DFT results

Within WC, CsK3Cl4 [R-3m] (remark: doubtful: it includes the strain energy of another functional's geometry) is found to have an enthalpy of formation of -2.14 eV atom⁻¹.

The (110) surface of C [Fd-3m] (3.8 Å film, hydrogen-capped) was studied in PBEsol, where its ionization energy equals 3.84 eV.

Within PBEsol, the (1 0 0) surface of TiGeSi [Fdd2] (6.1 Å film) is found to have an electronic density of states near the Fermi level (within about 0.2 eV) of 0.770 states/eV per atom.

Within PBE, a tin-for-gallium substitution (site 1 of 5) in Ga5AlP6 [P3m1] (20% Sn) is found to have a unit cell dimension a of 3.911 Å, a cell length c of 20.05 Å, a doped-site bond distance d_avg, averaged over the 4 nearest neighbours of 2.657 Å and a volume change per atom of 6.145 %.

Within HSE06, a free-standing 2D crystal of WS2 is found to have an electron affinity of 3.63 eV.

Within LDA, the (10-10) surface of ZrN [P63/mmc] (5.5 Å film) is found to have a surface energy γ of 2.48 J m⁻².

Within LDA, CsZnBAsPO8 [P1] is found to have an enthalpy of formation of -2.26 eV atom⁻¹.

Within LDA, a sheet of 3R-MoS2 [R3m] (2 layers) is found to have a calculated energy gap of 1.15 eV.